rev-vdW-DF2 run on Ge₂Si (100) (space group Pmn2₁, No. 31), 7.8 Å film, hydrogen-capped finished: VBM depth below vacuum = 4.65 eV
HSE06 run on BN (boron nitride), Si-on-B substitution in a sheet, 1 in 16 (remark: doubtful) finished: VBM depth below vacuum = 5.26 eV
r2SCAN+D3(BJ) run on Ga2GeTe (space group R3m), (11-20) surface, 8.3 Å film finished: VBM depth below vacuum = 4.86 eV
TPSS run on rocksalt magnesium telluride (001), 9.0 Å film finished: VBM depth below vacuum = 5.06 eV
PBEsol run on La₂YLuO₆ (112̄0) (space group P3m1, No. 156), 3.8 Å film finished: VBM depth below vacuum = 4.46 eV
r2SCAN+rVV10 run on CsInSe3 (space group P21/c), (100) surface, 8.0 Å film finished: VBM depth below vacuum = 4.93 eV
PBEsol run on rutile HfO2 (space group P42/mnm), (001) surface, 6.4 Å film finished: VBM depth below vacuum = 6.49 eV
PBE run on rock-salt AgCl (space group Fm-3m), (001) surface, 16.9 Å film finished: VBM depth below vacuum = 5.55 eV; vs lab value: AgCl (Fm-3m): ionisation energy 6 eV (photoemission threshold)